First-principles data

Q: What does r²SCAN give for Cr5Cu [Cmmm]?
A: The lowest optical phonon at the zone centre (negative if imaginary) is 117.9 cm⁻¹.